Calculated properties

We ran PBEsol on YLuO3 [R32] and found that its elastic stiffness constant C33 is 190.3 GPa, its elastic stiffness constant C44 is 69.99 GPa, its VRH Poisson's ratio is 0.307, its longitudinal sound speed in the polycrystalline material is 5.729 km/s, its S-wave velocity of the polycrystalline material is 3.022 km/s and its Debye temperature from elastic constants is 418.6 K.
When trigonal TiSSe [#156] (on the lattice of HfSSe) is calculated with optB88-vdW, the elastic stiffness constant C33 is 17.32 GPa, the elastic stiffness constant C44 is 8.88 GPa and the VRH Poisson's ratio is 0.144.